| Crystal | Symmetry | Case | Method | Remark | Result |
|---|---|---|---|---|---|
| Ba2MgSbAs | Cmc21 | at 600 K | r2SCAN+rVV10 | - | lattice thermal conductivity 0.71 W/(m K); isotopically pure lattice thermal conductivity 0.71 W/(m K); lattice thermal conductivity in 100 nm grains 0.58 W/(m K); lattice thermal diffusivity 0.60 mm²/s; isochoric heat capacity 1.18 MJ/(m³ K); heat capacity weighted anharmonic linewidth percent of frequency 6.1 |
| Bi2 Sr3 | R-3 | at 300 K | r2SCAN+rVV10 | metallic, and in good metals electrons carry most of the heat; the lattice part leaves out scattering by electrons, so may be too high | lattice thermal conductivity 0.96 W/(m K); isotopically pure lattice thermal conductivity 0.96 W/(m K); lattice thermal conductivity in 100 nm grains 0.70 W/(m K); lattice thermal diffusivity 0.93 mm²/s; isochoric heat capacity 1.03 MJ/(m³ K); heat capacity weighted anharmonic linewidth percent of frequency 1.8 |
| Sb4Te3 | R-3m | at 300 K | r2SCAN+rVV10 | metallic, and in good metals electrons carry most of the heat; the lattice part leaves out scattering by electrons, so may be too high | lattice thermal conductivity (a) 2.0 W/(m K); lattice thermal conductivity (b) 2.0 W/(m K) |
| beta-MoGe2 | - | at 600 K | r2SCAN meta-GGA | metallic, and in good metals electrons carry most of the heat; by r2SCAN, their part is 27 W/(m K) at 300 K; the lattice part leaves out scattering by electrons, so may be too high | lattice thermal conductivity 10 W/(m K); isotopically pure lattice thermal conductivity 12 W/(m K); lattice thermal conductivity in 100 nm grains 8.6 W/(m K); lattice thermal diffusivity 3.9 mm²/s; isochoric heat capacity 2.71 MJ/(m³ K); heat capacity weighted anharmonic linewidth percent of frequency 0.88 |
| As1 Cl1 Hg3 S4 | P6_3mc | at 300 K | r2SCAN+rVV10 | - | lattice thermal conductivity 0.59 W/(m K); isotopically pure lattice thermal conductivity 0.59 W/(m K); lattice thermal conductivity in 100 nm grains 0.49 W/(m K); lattice thermal diffusivity 0.37 mm²/s; isochoric heat capacity 1.60 MJ/(m³ K); heat capacity weighted anharmonic linewidth percent of frequency 6.9 |
| In2 Se1 Te2 | Cc | at 600 K | r2SCAN+rVV10 | - | lattice thermal conductivity (a) 0.95 W/(m K); lattice thermal conductivity (b) 0.65 W/(m K); lattice thermal conductivity (c) 0.95 W/(m K) |
| B2 Ca1 S4 | Cccm | at 600 K | r2SCAN meta-GGA | - | lattice thermal conductivity (a) 9.1 W/(m K); lattice thermal conductivity (b) 2.2 W/(m K); lattice thermal conductivity (c) 2.0 W/(m K) |
| Ag2 Mg1 P2 S6 | C2/c | at 300 K | r2SCAN+rVV10 | - | lattice thermal conductivity (a) 2.1 W/(m K); lattice thermal conductivity (b) 1.8 W/(m K); lattice thermal conductivity (c) 0.61 W/(m K) |